Computed values

Crystal  Space group  Case  Functional  Surface energy [J/m²]
Mg2ZnSTe2  P3m1  (11-20) surface, 8.7 Å film  GGA-PBE  0.15
cubic PdSe2 (111) surface  -  7.2 Å slab  GGA-PBE  0.57